DFT results

According to HSE06 hybrid DFT, the (Cl_O–Ga_Zr) defect complex in monoclinic ZrO₂ (P2₁/c) (charge +1, spin 1/2, on the O site with 3 Zr at a mean 2.09 Å, about C1 symmetry, nucleus: Cl with 1 Ga at 2.34 Å and 2 Zr at 2.50 to 2.62 Å, part of the defect, 2.87 Å from the atom with the most spin) (remark: this charge is never the stable one; the isotropic part lacks core polarization; in a test radical the isotropic part was over 25% off the all-electron value) has a principal ³⁵Cl hyperfine value (smallest in size) of -0.36 MHz, a principal ³⁵Cl hyperfine value (middle in size) of -0.53 MHz and a principal ³⁵Cl hyperfine value (largest in size) of 10.4 MHz.

At the HSE06 hybrid DFT level, Cl on C's site next to Ti on Si's site in 4H-SiC (P63mc) (4H polytype, charge +2, spin 1/2, on the quasi-cubic site of C and the quasi-cubic site of Si, about Cs symmetry, nucleus: Cl with 3 Si at 2.28 to 2.31 Å and 1 Ti at 2.42 Å, part of the defect, 2.42 Å from the atom with the most spin) (remark: rough, as it's sensitive to the k-mesh; the isotropic part lacks core polarization; in a test radical the isotropic part was over 25% off the all-electron value) shows a principal ³⁵Cl hyperfine value (smallest in size) of -6.83 MHz, a principal ³⁵Cl hyperfine value (middle in size) of -7.15 MHz and a principal ³⁵Cl hyperfine value (largest in size) of -8.21 MHz.